Within DFT-r2SCAN, tungsten trisulphide (WS3) (#113) (remark: doubtful: it includes the strain energy of another functional's geometry) is found to have a relative total energy (P6/mmm phase taken as zero) of -214.9 meV/atom.